monoclinic Sc6Sb5S (C2/m)
functional: r2SCAN with the coupling to phonons
Sommerfeld constant γ from r2SCAN: 7.67 mJ/(mol K²)

Zr5TaC6 (C2/m)
functional: r2SCAN with the coupling to phonons
Sommerfeld constant γ from r2SCAN: 6.46 mJ/(mol K²)